MnS4SnZn [Imma] by r²SCAN -> V/N 20.5 Å³ per atom
Ag2Cl3Cs [Immm] by r²SCAN+rVV10 -> V/N 27.5 Å³ per atom